{"compound": "Ni", "space_group": "Fm-3m, cubic", "system": "substitutional silver", "method": "RPBE", "local moment on the solute [μB]": 0.0, "change in the total moment from the defect [μB]": -1.1}
{"compound": "face-centered cubic Co", "system": "substitutional rhodium", "method": "PBEsol", "local moment on the solute [μB]": 0.6, "change in the total moment from the defect [μB]": -0.8}